Calculated properties

Task: estimate the r2SCAN+rVV10 result for a surface N atom (bonded to 5 Ti, and to Si of the adsorbate; 0.2 Å above the adsorbate-free surface's top heavy atom) beside the adsorbed product of the step SiH2(NHtBu)2 → SiH2(NHtBu)* + NHtBu* on bare TiN(100) (coverage 0.86 per nm²) (remark: the program warned about the relaxation's electronic state; the product may have lower forms).
Answer: min. N-Ti bond distance 2.23 Å, length of the longest nitrogen–titanium bond 2.31 Å and distance from surface N to the bonded Si atom of the adsorbate 1.71 Å